Calculated properties

We ran PET-MAD-S 1.6 (machine-learned potential) on VMo3Te4S4 (Pm) (remark: doubtful: it includes the strain energy of another functional's geometry) and found that its mixing energy relative to VMo3Te8 and VMo3S8 in the Pm structure is -12.10 meV atom⁻¹.